Computed values

Q: What does HSE03 give for the neutral zinc vacancy (VZn) in cubic ScHfRhZn (F-43m) (32 atoms per supercell)?
A: The density of electronic states g(E) within roughly 0.4 eV on either side of the Fermi level is 0.501 states/eV per atom.

Task: estimate the DFT (LDA) result for Ta substituting for Hf (3-fold site) in Hf4BiAsP2 (P-6m2) (1 in 16).
Answer: density of electronic states g(E) within roughly 0.4 eV on either side of the Fermi level 0.268 states/eV per atom

Q: What does DFT (PBEsol) give for hexagonal PtAg3 (P-6m2)?
A: The density of electronic states g(E) within roughly 0.4 eV on either side of the Fermi level is 0.333 states/eV per atom.

Q: What does DFT (r2SCAN) give for a neutral P interstitial in CaMgCu2P2 (P-3m1) (24-atom cell)?
A: The density of electronic states g(E) within roughly 0.4 eV on either side of the Fermi level is 0.245 states/eV per atom.

Task: estimate the DFT (PBEsol) result for silver incorporated on the magnesium sublattice (AgMg) in hexagonal MgCu3Ga2 (P63/mmc) (substitution level 1/6).
Answer: density of electronic states g(E) within roughly 0.4 eV on either side of the Fermi level 0.275 states/eV per atom

Q: What does AM05 give for tetragonal PtAu2 (I4/mmm)?
A: The density of electronic states g(E) within roughly 0.4 eV on either side of the Fermi level is 0.505 states/eV per atom.

Task: estimate the r²SCAN+rVV10 result for a neutral La-on-Ga antisite (site 2 of 3) in La2Ir3AgGa4 (P-4m2) (30-atom cell).
Answer: density of electronic states g(E) within roughly 0.4 eV on either side of the Fermi level 0.576 states/eV per atom

Q: What does r²SCAN+D3(BJ)-ATM give for O substituting for N (site 1 of 3) in HfZrCN (P3m1) (1 in 9)?
A: The density of electronic states g(E) within roughly 0.4 eV on either side of the Fermi level is 0.226 states/eV per atom.

Q: What does BEEF-vdW give for Hf3MnN (Cmcm)?
A: The density of electronic states g(E) within roughly 0.4 eV on either side of the Fermi level is 0.873 states/eV per atom.

Q: What does hybrid DFT (HSE06) give for nickel incorporated on the platinum sublattice (NiPt) (13-fold site) in orthorhombic Mg5Pt6Al (Immm) (substitution level 1/12)?
A: The density of electronic states g(E) within roughly 0.4 eV on either side of the Fermi level is 0.193 states/eV per atom.

Q: What does hybrid DFT (HSE06) give for lanthanum incorporated on the gadolinium sublattice (La_{Gd}) in tetragonal GdV2O4 (I41/amd) (substitution level 1/4) (remark: not the ground state)?
A: The density of electronic states g(E) within roughly 0.4 eV on either side of the Fermi level is 0.129 states/eV per atom, the spin polarisation in the vicinity of the Fermi level is 100 %, the M_tot per cell is 41 μB and the highest spin moment of any atom is 6.930 μB.

Q: What does SOGGA give for Sn substituting for In (site 1 of 2) in FeRh4ZnIn2 (P4/mmm) (25% Sn)?
A: The density of electronic states g(E) within roughly 0.4 eV on either side of the Fermi level is 0.615 states/eV per atom, the spin polarisation in the vicinity of the Fermi level is -57.65 %, the M_tot per cell is 8.517 μB and the highest spin moment of any atom is 3.225 μB.

Task: estimate the mBEEF result for Nb substituting for Ag in hcp Ag (P63/mmc) (1 in 36) (remark: doubtful).
Answer: density of electronic states g(E) within roughly 0.4 eV on either side of the Fermi level 0.368 states/eV per atom

Task: estimate the DFT (PBEsol) result for trigonal ordered Hf0.5Zr1.5N (P-3m1).
Answer: density of electronic states g(E) within roughly 0.4 eV on either side of the Fermi level 0.747 states/eV per atom

Task: estimate the DFT (PBEsol) result for monoclinic Y3PtNi8 (Cm) (remark: doubtful: it relaxed to a cell whose proportions differ from the given one's by over 8%).
Answer: density of electronic states g(E) within roughly 0.4 eV on either side of the Fermi level 1.013 states/eV per atom

Task: estimate the revTPSS result for a neutral Al vacancy (next to 8 Al, 2 Nb and 2 Ti) in TiNbAl6 (C2/m) (24-atom cell).
Answer: density of electronic states g(E) within roughly 0.4 eV on either side of the Fermi level 0.488 states/eV per atom

Q: What does DFT (r2SCAN) give for Ni3Cu2Ga (P-3m1)?
A: The density of electronic states g(E) within roughly 0.4 eV on either side of the Fermi level is 0.473 states/eV per atom.

Q: What does DFT (LDA) give for alpha-nickel(II) sulfide ((0001) biaxial strain, ε_∥ = -1.5%)?
A: The density of electronic states g(E) within roughly 0.4 eV on either side of the Fermi level is 0.660 states/eV per atom.

Q: What does DFT (LDA) give for scandium incorporated on the vanadium sublattice (Sc_{V}) (site 1 of 3) in monoclinic V5S8 (pentavanadium octasulfide) (C2/m) (substitution level 1/10)?
A: The density of electronic states g(E) within roughly 0.4 eV on either side of the Fermi level is 0.641 states/eV per atom, the spin polarisation in the vicinity of the Fermi level is 10.86 %, the M_tot per cell is 1.391 μB and the highest spin moment of any atom is 1.417 μB.

Task: estimate the hybrid DFT (HSE06) result for cobalt incorporated on the palladium sublattice (CoPd) in rhombohedral PtPd3Ga4 (R3) (substitution level 1/12).
Answer: density of electronic states g(E) within roughly 0.4 eV on either side of the Fermi level 0.275 states/eV per atom

Task: estimate the r²SCAN+SOC result for Pt4Cu3Al3 (P3m1).
Answer: density of electronic states g(E) within roughly 0.4 eV on either side of the Fermi level 0.344 states/eV per atom

Task: estimate the DFT (PBEsol) result for gallium incorporated on the aluminum sublattice (GaAl) (site 1 of 2) in hexagonal YNi2Al3 (P6/mmm) (substitution level 1/18).
Answer: density of electronic states g(E) within roughly 0.4 eV on either side of the Fermi level 0.462 states/eV per atom

Q: What does DFT (LDA) give for antimony incorporated on the silicon sublattice (SbSi) in orthorhombic TiRuSi (Pnma) (with 12.5% antimony)?
A: The density of electronic states g(E) within roughly 0.4 eV on either side of the Fermi level is 0.597 states/eV per atom.

Task: estimate the r²SCAN+rVV10+SOC result for neutral antisite tin on the germanium sublattice (SnGe) in monoclinic In2SnGeTe4 (P2/m) (32 atoms per supercell).
Answer: density of electronic states g(E) within roughly 0.4 eV on either side of the Fermi level 0.383 states/eV per atom

Task: estimate the HSEsol result for germanium incorporated on the arsenic sublattice (GeAs) in tetragonal Sc2Pt8As (P4/mmm) (substitution level 1/4).
Answer: density of electronic states g(E) within roughly 0.4 eV on either side of the Fermi level 0.323 states/eV per atom

Q: What does DFT (r2SCAN) give for cadmium incorporated on the tin sublattice (CdSn) (next to 3 Au and 1 Sb) in orthorhombic Au2Sn2Sb (Cmc21) (substitution level 1/12)?
A: The density of electronic states g(E) within roughly 0.4 eV on either side of the Fermi level is 0.362 states/eV per atom.

Task: estimate the DFT (r2SCAN) result for neutral antisite niobium on the molybdenum sublattice (NbMo) in triclinic TiMo2NbC4 (P-1) (32 atoms per supercell).
Answer: density of electronic states g(E) within roughly 0.4 eV on either side of the Fermi level 0.301 states/eV per atom

Q: What does DFT (PBEsol) give for CuZnF5 (C2/c) (remark: not the ground state; doubtful: the moment doesn't fit the electron count, so bands are partly filled on this k-mesh)?
A: The density of electronic states g(E) within roughly 0.4 eV on either side of the Fermi level is 0.294 states/eV per atom, the spin polarisation in the vicinity of the Fermi level is 22.50 % and the highest spin moment of any atom is 0.833 μB.

Q: What does DFT (r2SCAN) give for hexagonal MnAu2Al (P63/mmc)?
A: The density of electronic states g(E) within roughly 0.4 eV on either side of the Fermi level is 0.254 states/eV per atom, the spin polarisation in the vicinity of the Fermi level is -2.29 % and the highest spin moment of any atom is 4.422 μB.

Task: estimate the DFT (PBEsol) result for the neutral cobalt vacancy (VCo) in pentlandite-type FeCo8S8 (34 atoms per supercell).
Answer: density of electronic states g(E) within roughly 0.4 eV on either side of the Fermi level 0.467 states/eV per atom

Q: What does hybrid DFT (HSE06) give for neutral krypton at an interstitial site (Kr_{i}) in hexagonal Zr2S (P63/mmc) (24 atoms per supercell)?
A: The density of electronic states g(E) within roughly 0.4 eV on either side of the Fermi level is 0.401 states/eV per atom.

Q: What does SOGGA give for the neutral platinum vacancy (VPt) (site 3 of 3) in monoclinic Pt5In (C2/m) (36 atoms per supercell)?
A: The density of electronic states g(E) within roughly 0.4 eV on either side of the Fermi level is 0.885 states/eV per atom.